DFT results

- Pt(111) on Al2O3(01−12) (corundum structure): r2SCAN+rVV10 with HSE06 band edges Schottky barrier Φn 4.66 eV
- MoP(10-10)/Cu2ZnSiS4(110): r2SCAN+rVV10 with HSE06 band edges (remark: this method failed a lab check: a barrier's change between two metals on one substrate) Schottky barrier Φn 1.72 eV, Schottky barrier Φp 0.979 eV
- Ni(111) on a baddeleyite-structured ZrO2(111) substrate: r2SCAN+rVV10 with HSE06 band edges Schottky barrier Φn 1.53 eV [lab value: Ni on ZrO2: Schottky barrier for electrons = 3.2 eV (ALD film on (100) Si, internal photoemission)]
- V on Ge(111): r2SCAN with HSE06 band edges Schottky barrier Φn 0.678 eV, Schottky barrier Φp -0.0249 eV
- α-In2Se3 monolayer (octahedral In down) on a VSe2 electrode: r2SCAN+rVV10 with HSE06 band edges (remark: this method failed a lab check: a barrier's change between two contacts, against spectra) Schottky barrier Φn 0.00936 eV, Schottky barrier Φp 1.53 eV
- Nb3Se4(10-10)/SiO2(001) [I-42d]: r2SCAN+rVV10 with HSE06 band edges (remark: this method failed a lab check: a barrier's change between two metals on one substrate) Schottky barrier Φn 3.40 eV, Schottky barrier Φp 4.43 eV
- Sb(0001) on a LiYF4(112) substrate: r2SCAN+rVV10 with HSE06 band edges Schottky barrier Φn 4.08 eV
- R-3m Bi3Se4(0001) on I4/mmm Sr3Ti2O7(001): r2SCAN+rVV10 with HSE06 band edges (remark: this method failed a lab check: a barrier's change between two metals on one substrate) Schottky barrier Φn 2.73 eV, Schottky barrier Φp 0.722 eV
- Ni2Si on Cd2SeTe(110): r2SCAN with HSE06 band edges (remark: this method failed a lab check: a barrier's change between two contacts on one III–V crystal; this method failed a lab check: a barrier's change between two nitrides or other such compounds on Si or Ge) Schottky barrier Φn -0.151 eV, Schottky barrier Φp 1.25 eV
- CuZn(110) on TiO2(101) (anatase structure): r2SCAN+rVV10 with HSE06 band edges Schottky barrier Φn 0.149 eV
- TiSi2 on Ge(110): r2SCAN with HSE06 band edges Schottky barrier Φn 0.418 eV, Schottky barrier Φp 0.235 eV
- Ag(111)/zinc-blende BN(110): r2SCAN+rVV10 with HSE06 band edges (remark: this method failed a lab check: a barrier's change between two metals on one substrate) Schottky barrier Φn 1.97 eV, Schottky barrier Φp 3.82 eV
- Fm-3m Ca(111) on Fm-3m K2Te(111): r2SCAN+rVV10 with HSE06 band edges (remark: this method failed a lab check: a barrier's change between two metals on one substrate) Schottky barrier Φn 0.107 eV, Schottky barrier Φp 2.67 eV
- Pm-3n Nb3Pt(110) on R-3m KBiS2(10-14): r2SCAN+rVV10 with HSE06 band edges (remark: this method failed a lab check: a barrier's change between two metals on one substrate) Schottky barrier Φn -0.645 eV, Schottky barrier Φp 2.34 eV
- Au(111)/Bi4Si3O12(100), fit 3: r2SCAN+rVV10 with HSE06 band edges (remark: this method failed a lab check: a barrier's change between two metals on one substrate) Schottky barrier Φn 2.22 eV, Schottky barrier Φp 2.61 eV
- Co(0001) on In2O3(01−12) (corundum structure): r2SCAN+rVV10 with HSE06 band edges Schottky barrier Φn -0.350 eV